the lanthanum iridium indium carbide La$_{2}$IrInC [P4/mmm] was studied in r2SCAN, where its formation energy per atom equals -0.6 eV atom⁻¹.
Within r2SCAN, the Nb-Ni-Rh compound NbNiRh [Amm2] is found to have a shortest Nb–Ni bond length of 2.58 Å and a shortest Nb–Rh bond length of 2.60 Å.
Sr2Zn3Al4Ge [P-4m2] was studied in r2SCAN, where its bare conduction-electron plasma energy E$_{p}$ equals 4.21 eV, its minimum Drude plasma frequency over polarization directions equals 3.03 eV, its energy of the lowest plasmon mode equals 12.78 eV, its −ε′/ε″ (633 nm) equals 0.05, its solar-weighted absorptance of an optically thick sample equals 39 % and its visible light transmittance of a 10 nm film equals 21 %.
Within r2SCAN, the 193Ir Mössbauer spectrum of Zr-Rh-Ir compound ZrRhIr$_{2}$ [P4/mmm] is found to have an isomer shift at Ir nuclei with respect to a metallic Ir absorber of 0.82 mm/s.
SrCa2Zn6 [P6/mmm] was studied in r2SCAN, where its Drude plasma energy ħΩ_p equals 5.55 eV, its root-mean-square Fermi velocity equals 6.59 ×10⁵ m/s, its ρ$_{0λ}$ product equals 11.7 ×10⁻¹⁶ Ω m², its ω$_{p}$,min equals 5.50 eV, its max. plasma freq. equals 5.65 eV and its figure of merit ρλ along the optimal transport axis equals 11.7 ×10⁻¹⁶ Ω m².
the strontium ytterbium tantalum oxide Sr$_{2}$YbTaO$_{6}$ [P2$_{1}$/c] was studied in r2SCAN, where its magnitude of C$_{Q}$(Ta) equals 217 MHz and its highest ν$_{NQR}$(Ta) equals 44.1 MHz.
the V-Mn-Ru-Ga compound VMnRuGa [P4mm] was studied in r2SCAN, where its V local moment equals -1.39 μB, its Mn local moment equals 3.29 μB, its Ru local moment equals 0.35 μB and its Ga local moment equals -0.04 μB.
the radium tantalum molybdenum oxide Ra$_{2}$TaMoO$_{6}$ [Fm-3m] was studied in r2SCAN+U shifted to the HSE06 gap, where its refractive index in the long-wavelength limit equals 2.32, its optical dielectric constant equals 5.39, its refractive index n (λ = 589 nm) equals 2.46, its photon energy hν at the 1 per micron onset of direct absorption equals 3.08 eV, its calculated absorption onset relative to the band gap equals 1.29 eV and its photon energy hν at the 10 per micron onset of direct absorption equals 3.19 eV.
Within r2SCAN+rVV10 shifted to the HSE06 gap, Ba$_{4}$TeS$_{3}$ [Cmmm] is found to have a calculated absorption onset relative to the band gap of 0.29 eV, a photon energy hν at the 10 per micron onset of direct absorption of 3.16 eV, an absorption coefficient at 589 nm from direct transitions of 0.00 per μm and a theoretical maximum power conversion efficiency of a 0.5 μm thick solar cell from direct absorption of 7.5 %.
Within r2SCAN+rVV10, NaTlPbCl6 [P-31c] is found to have a zz component of the Pb electric-field-gradient tensor in its principal axis system of 7.63 ×10²¹ V/m², an EFG asymmetry parameter η at the Pb site of 0.00, a zz component of the Cl electric-field-gradient tensor in its principal axis system of 11.8 ×10²¹ V/m², an EFG asymmetry parameter η at the Cl site of 0.83, a magnitude of C$_{Q}$(Cl) of 23.3 MHz and a highest ν$_{NQR}$(Cl) of 12.9 MHz.
Within r2SCAN, the strontium nickel silicide SrNiSi$_{2}$ [R-3m] is found to have a mean atomic volume of 19 Å³/atom.
Nb2CSe2 [P-3m1] was studied in r2SCAN+rVV10, where its bulk modulus equals 71 GPa.
CsCdAsS$_{3}$ [P2$_{1}$/c] was studied in r2SCAN+rVV10 shifted to the HSE06 gap, where its photon energy hν at the 1 per micron onset of direct absorption equals 3.63 eV, its calculated absorption onset relative to the band gap equals 0.10 eV, its photon energy hν at the 10 per micron onset of direct absorption equals 3.73 eV, its absorption coefficient at 589 nm from direct transitions equals 0.00 per μm and its theoretical maximum power conversion efficiency of a 0.5 μm thick solar cell from direct absorption equals 0.7 %.
C$_{12}$H$_{6}$N$_{4}$ [C2/c] was studied in r2SCAN+rVV10 shifted to the HSE06 gap, where its photon energy hν at the 1 per micron onset of direct absorption equals 5.38 eV, its calculated absorption onset relative to the band gap equals 0.34 eV, its photon energy hν at the 10 per micron onset of direct absorption equals 5.46 eV, its absorption coefficient at 589 nm from direct transitions equals 0.00 per μm and its theoretical maximum power conversion efficiency of a 0.5 μm thick solar cell from direct absorption equals 0.0 %.
Nb2Pd [Fmmm] was studied in r2SCAN, where its Nb 4d PDOS at E$_{F}$ (states/eV/Nb atom) equals 0.73 and its Pd 4d PDOS at E$_{F}$ (states/eV/Pd atom) equals 0.23.
Within r2SCAN, the lanthanum yttrium phosphide LaY$_{2}$P$_{3}$ [Immm] is found to have an intensity reflection coefficient at 450 nm of 34 %, an intensity reflection coefficient at 550 nm of 33 %, an intensity reflection coefficient at 633 nm of 35 % and an intensity reflection coefficient at 650 nm of 36 %.